Calculated properties

Q: What does PBEsol+D3 give for Cu4Al2InBS8 [C2, no. 5]?
A: The mean electron effective mass is 0.21 m_e.

Q: What does DFT-r2SCAN give for BaSr5S2Te2Se2 [Pm, no. 6] (remark: doubtful)?
A: The mean electron effective mass is 0.40 m_e.

Q: What does HLE16 give for Y4N2Te3 [C2/m]?
A: The mean electron effective mass is 1.11 m_e.

Task: estimate the vdW-DF2 result for Rb3TcO4 [I-42m].
Answer: mean electron effective mass 1.44 m_e

Task: estimate the r²SCAN+D4 result for Al2SiS [I-42d, no. 122].
Answer: mean electron effective mass 0.34 m_e

Task: estimate the DFT-PBEsol result for Cs2ZnSnTe2Se2 [C2, no. 5] (remark: doubtful).
Answer: mean electron effective mass 0.43 m_e

Task: estimate the DFT-PBEsol result for wurtz-stannite Ag2CdSnS4 (remark: doubtful: the gap is so narrow that the bands may be inverted).
Answer: mean electron effective mass 0.06 m_e

Q: What does DFT-r2SCAN give for LiIn5S4Se4 [P-42m, no. 111]?
A: The mean electron effective mass is 0.19 m_e.

Q: What does DFT-PBEsol give for Li2Al2Se3S [C2, no. 5]?
A: The mean electron effective mass is 0.41 m_e.

Task: estimate the LAK result for Li3VO4 [P2/c, no. 13].
Answer: mean electron effective mass 3.30 m_e

Q: What does DFT-r2SCAN give for a 2D sheet of CoTeMoO6 [P21212, no. 18] (1L nanosheet) (remark: not the ground state; doubtful)?
A: The mean electron effective mass is 1.78 m_e.

Q: What does r²SCAN+rVV10 give for a sheet of ScInS3 [P21/m] (2 layers)?
A: The mean electron effective mass is 0.70 m_e.

Q: What does mTASK give for Ge2Bi2S5 [P-3m1, no. 164]?
A: The mean electron effective mass is 0.26 m_e.

Task: estimate the rVV10 result for BiSbSe2Te [P21/m, no. 11] (remark: doubtful: the gap is so narrow that the bands may be inverted).
Answer: mean electron effective mass 0.11 m_e

Q: What does DFT (LDA) give for ordered CdS0.8Se0.2 [I-4, no. 82]?
A: The mean electron effective mass is 0.07 m_e.

Q: What does DFT-PBEsol give for InNbO4 [C2, no. 5]?
A: The mean electron effective mass is 2.36 m_e.

Q: What does DFT-r2SCAN give for YSbO3 [R3m, no. 160]?
A: The mean electron effective mass is 0.68 m_e.

Q: What does TASK give for Ga3PAsSb [Cmc21, no. 36]?
A: The mean electron effective mass is 0.18 m_e.

Task: estimate the SOGGA result for CaB2F8 [C2/m, no. 12].
Answer: mean electron effective mass 0.91 m_e

Q: What does optB88-vdW give for a 2D sheet of Ge2SnF8 [C2/m, no. 12] (1L nanosheet)?
A: The mean electron effective mass is 0.71 m_e.

Q: What does rev-vdW-DF2 give for CdMn2Br6 [C2/m, no. 12] (remark: doubtful)?
A: The mean electron effective mass is 1.78 m_e.

Q: What does HSE06+D3 give for a 2D sheet of La2GeI2 [R-3m, no. 166] (3-layer slab)?
A: The mean electron effective mass is 0.27 m_e.

Task: estimate the r²SCAN+rVV10 result for Fr2NaAlCl6 [Fm-3m, no. 225].
Answer: mean electron effective mass 0.42 m_e

Task: estimate the DFT-r2SCAN result for Au4In3SbO8 [R-3m, no. 166].
Answer: mean electron effective mass 1.06 m_e